Si3Ge2Sn (Imm2, No. 44), (001) in-plane biaxial strain of +1%
functional: GW (G0W0 from PBE)
calculated smallest direct gap: 0.634 eV

InAlSb2 (P-4m2), +1% uniaxial strain along [100], other dimensions held
functional: DFT (PBEsol)
calculated smallest direct gap: 0.388 eV